optB88-vdW predicts that HfNbTi2O8 (Cmm2) has a largest on-site spin moment of 0.299 Bohr magnetons.

rSCAN predicts that Sn2GeC (P-4m2) (+1% biaxial strain in the (001) plane) (remark: doubtful) has a density of states N(E) averaged over approximately E_F ± 0.2 eV of 0.086 states/eV per atom.

PBE+D3(BJ) predicts that Mo3TaS8 (Imm2) (-1% uniaxial strain along [001]) has an E(ε) − E(0) of 1.229 meV/atom and a stress along the uniaxial loading direction (positive for tension) of -2.109 GPa.

GFN1-xTB (tight binding) predicts that Bi2Te3 (R-3m) has a C44 of 33.37 GPa and a Poisson's ratio (Hill) of 0.367. In experiments on it, the C44 is 27.38 GPa (single crystal, 300 K, sound velocity).